Simulation summary

Crystal, Symmetry, Theory, Shear modulus (Hill average) [GPa], Young's modulus (Hill average) [GPa], Elastic constant C11 [GPa], Elastic constant C12 [GPa], Elastic constant C13 [GPa]
CaCu2S2, I4/mmm, AM05, 19.71, 54.80, 153.5, 35.97, 53.21